Computed values

amorphous InGaZnO4 with a surface OH density of 6.9 nm⁻², C atom (bonded to O, and to O and Ga of the surface) of intact adsorbed CO, coverage 0.86 per nm²; r2SCAN+rVV10 (remark: one small patch, and a learned potential made the glass; the surface is metastable, as it has a lower form; at best metastable, as a reacted form is lower; a bond of the surface opens); bond distance R(C–O) 1.20 angstrom; carbon–oxygen bond distance to the surface 1.36 angstrom; carbon–gallium bond distance to the surface 2.00 angstrom; height along the surface normal, measured from the adsorbate-free slab's topmost heavy atom -1.4 angstrom
bare GaAs (110) substrate, C atom (bonded to O and 2 C; one of 2 alike) of intact adsorbed acetylacetone (enol), coverage 0.74 per nm²; r2SCAN+rVV10; bond distance R(C–O) 1.31 angstrom; min. C-C bond distance 1.38 angstrom; longest C–C bond 1.48 angstrom; height along the surface normal, measured from the adsorbate-free slab's topmost heavy atom 3.0 angstrom